Calculated properties

Crystal, System, Method, Remark, Activation barrier from the separately adsorbed reactants [eV]
surface reaction CHCHCC(O)CH2CH2CC(ads) + O(ads) → CCHCC(O)CH2CH2CC(ads) + OH(ads) on Ir(100), -, rev-vdW-DF2, this method missed its lab check, 0.94
reaction MoO(acac)2(OH)* + H* → MoO(acac)2* + H2O* on Mo(111), acac: acetylacetonate, rev-vdW-DF2, "this method missed its lab check; close to its periodic image, so may depend on the cell's size; the barrier may be far too high, as the path may not begin at the reactant's lowest pose; only an estimate, as no saddle converged", 2.79
surface reaction CHCHCHCHCHO(ads) + O(ads) → CHCHCHCHCO(ads) + OH(ads) on Pt(111), -, rev-vdW-DF2, this method missed its lab check, 1.20
reaction Ru(Me-amd)2(CO)2* + O* → Ru(CH3NC(CH3)NCH2)(Me-amd)(CO)2* + OH* on Ru(0001) precovered with 5.0 O per nm², "1.59 nm² cell, Me-amd: N,N'-dimethylacetamidinate", optB88-vdW//rev-vdW-DF2, the same calculation in rev-vdW-DF2 missed its lab check on clean surfaces' barriers, 1.46
"TiF4* + SiCl3* → TiF3* + SiCl3F* over Si/Ti-terminated C54 TiSi2(131), with the axes ordered a < b < c", -, r2SCAN+rVV10//rev-vdW-DF2, the same calculation in rev-vdW-DF2 missed its lab check; further bonds break past the saddle, 1.35
reaction ZrCpCl3* + SiH3* → ZrCpCl2* + SiH3Cl* on Si-terminated ZrSi2(021) (axes c < a < b), -, optB88-vdW//rev-vdW-DF2, the same calculation in rev-vdW-DF2 missed its lab check, 1.14
reaction IrCl(CO)3* + Al* → Ir(CO)3* + AlCl* on Al/Ir-terminated IrAl(110) precovered with 3.9 Al per nm², cell cross-section 1.02 nm^2, r2SCAN+rVV10//rev-vdW-DF2, "the same calculation in rev-vdW-DF2 missed its lab check on clean surfaces' barriers; an adsorbed state may be short-lived; it may split as it lands; only an estimate, as no saddle converged; the top lies below the separated reactants or products", -0.22
reaction SiI* + H* → HI* + Si* on Si/Ti-terminated Ti5Si3(0001), -, r2SCAN+rVV10//rev-vdW-DF2, "the same calculation in rev-vdW-DF2 missed its lab check; run without spin, with rev-vdW-DF2's change with spin added; the program warned about an electronic state; a much lower path may exist; the path's real top is probably higher; only an estimate, as no saddle converged", 2.77